DFT results

Compound  Space group  System  Theory  Calculated widest gap near the Fermi level [eV]  Calculated gap between filled and empty levels [eV]
CaMg6ZnO8  #123  neutral interstitial lithium atom, 32-atom supercell  DD-RSH-CAM  4.350  0.000